Calculated properties

At the r2SCAN level, HfTaMo4 (space group Cmmm) shows a Mo–Mo nearest-neighbor distance of 2.69 Å, a shortest Ta–Mo distance of 2.83 Å and a shortest Hf–Mo distance of 2.84 Å.